gas-phase ion-pair formation e⁻ + In(iPr)3 → In(iPr)2⁺ + iPr⁻ + e⁻ by PBE0-D3(BJ)//ωB97X-D3(BJ) (remark: not checked against measurements) -> thermochemical threshold energy at 0 K 7.98 eV
gas-phase dissociative electron attachment e⁻ + SnMe2(OMe) → SnMe2⁻ + OCH3 by r²SCAN-D4//ωB97X-D3(BJ) (remark: not checked against measurements) -> thermochemical threshold energy at 0 K 1.37 eV
dissociative attachment process e + AlHI2 → I + AlHI⁻ in the gas phase by ωB97M-V//ωB97X-D3(BJ) (remark: not checked against measurements) -> thermochemical threshold energy at 0 K 1.51 eV
dissociative attachment process e + SiF3(NH2) → F + SiF2(NH2)⁻ in the gas phase by CCSD(T)//ωB97X-D3(BJ) (remark: not checked against measurements) -> thermochemical threshold energy at 0 K 5.38 eV
gas-phase dissociative electron attachment e⁻ + P(OMe)3 → P(OMe)2 + OCH3⁻ by r²SCAN-D4//ωB97X-D3(BJ) (remark: not checked against measurements) -> thermochemical threshold energy at 0 K 2.27 eV
gas-phase ion-pair formation e⁻ + TeCl(SMe) → TeCl⁻ + SMe⁺ + e⁻ by PBE0-D3(BJ)//ωB97X-D3(BJ) (remark: not checked against measurements) -> thermochemical threshold energy at 0 K 9.10 eV
H⁻ production by DEA to gas-phase LaH2(NH2) with LaH(NH2) as the neutral fragment by CCSD(T)//ωB97X-D3(BJ) (remark: not checked against measurements) -> thermochemical threshold energy at 0 K 2.21 eV
gas-phase dissociative ionization e⁻ + As(OMe) → As + OCH3⁺ (rearranged) + 2 e⁻ by PBE0-D3(BJ)//ωB97X-D3(BJ) (remark: not checked against measurements) -> thermochemical threshold energy at 0 K 9.99 eV
gas-phase ion-pair formation e⁻ + Zn(SMe)2 → Zn(SMe)⁺ + SMe⁻ + e⁻ by r²SCAN-D4//ωB97X-D3(BJ) (remark: not checked against measurements) -> thermochemical threshold energy at 0 K 9.42 eV
gas-phase dissociative ionization e⁻ + SiMe2I → SiMeI + CH3⁺ + 2 e⁻ by CCSD(T)//ωB97X-D3(BJ) (remark: not checked against measurements) -> thermochemical threshold energy at 0 K 12.17 eV
gas-phase dissociative electron attachment e⁻ + GaMe2(OiPr) → GaMe(OiPr) + CH3⁻ by CCSD(T)//ωB97X-D3(BJ) (remark: not checked against measurements) -> thermochemical threshold energy at 0 K 3.20 eV
dissociative attachment process e + VS2 → S + VS⁻ in the gas phase by r²SCAN-D4//ωB97X-D3(BJ) (remark: not checked against measurements; a ground state's spin is unsure) -> thermochemical threshold energy at 0 K 3.18 eV
gas-phase dissociative electron attachment e⁻ + CoCp(CO)(N2) → CoCp(CO)⁻ + N2 by r²SCAN-D4//ωB97X-D3(BJ) (remark: not checked against measurements; the double hybrid and the other functionals disagree; a ground state's spin is unsure) -> thermochemical threshold energy at 0 K -0.30 eV
gas-phase dissociative electron attachment e⁻ + BMe2F → BMeF⁻ + CH3 by ωB97M-V//ωB97X-D3(BJ) (remark: not checked against measurements) -> thermochemical threshold energy at 0 K 4.19 eV
dissociative ionization of gaseous SiOBr into SiO + Br⁺ + 2 e⁻ by electron impact by ωB97M-V//ωB97X-D3(BJ) (remark: not checked against measurements) -> thermochemical threshold energy at 0 K 12.75 eV
gas-phase dissociative ionization e⁻ + TaO(OMe)3 → TaO(OMe)2⁺ + OCH3 + 2 e⁻ by ωB97M-V//ωB97X-D3(BJ) (remark: not checked against measurements) -> thermochemical threshold energy at 0 K 12.21 eV
the gas-phase dissociative electron attachment e⁻ + SiH(OSiH3) → Si(OSiH3) + H⁻ by r²SCAN-D4//ωB97X-D3(BJ) (remark: not checked against measurements) -> thermochemical threshold energy at 0 K 2.33 eV
gas-phase EI fragmentation PtF4 + e⁻ → [PtF3]⁺ + F + 2e⁻ by r²SCAN-D4//ωB97X-D3(BJ) (remark: not checked against measurements; a ground state's spin is unsure) -> thermochemical threshold energy at 0 K 14.75 eV
F⁻ production by DEA to gas-phase CHFBrI with CHBrI as the neutral fragment by CCSD(T)//ωB97X-D3(BJ) (remark: not checked against measurements) -> thermochemical threshold energy at 0 K 1.13 eV
gas-phase dissociative ionization e⁻ + SiCl(OMe)3 → Si(OMe)3 + Cl⁺ + 2 e⁻ by PBE0-D3(BJ)//ωB97X-D3(BJ) (remark: not checked against measurements) -> thermochemical threshold energy at 0 K 18.03 eV
gas-phase ion-pair formation e⁻ + EtCpH → C5H5⁻ (SMILES [C]1=CC=CC1) + C2H5⁺ + e⁻, parent molecule: 1-ethylcyclopentadiene by ωB97M-V//ωB97X-D3(BJ) (remark: not checked against measurements) -> thermochemical threshold energy at 0 K 11.29 eV
the gas-phase dissociative electron attachment e⁻ + AlPhCl2 → AlPhCl⁻ + Cl by PBE0-D3(BJ)//ωB97X-D3(BJ) (remark: not checked against measurements) -> thermochemical threshold energy at 0 K 3.34 eV
gas-phase dissociative ionization e⁻ + AlMe(Me-amd) → Al(Me-amd)⁺ + CH3 + 2 e⁻, Me-amd: N,N'-dimethylacetamidinato by r²SCAN-D4//ωB97X-D3(BJ) (remark: not checked against measurements) -> thermochemical threshold energy at 0 K 8.49 eV
gas-phase dissociative electron attachment e⁻ + SiHMeCl2 → SiHCl2 + CH3⁻ by r²SCAN-D4//ωB97X-D3(BJ) (remark: not checked against measurements) -> thermochemical threshold energy at 0 K 3.76 eV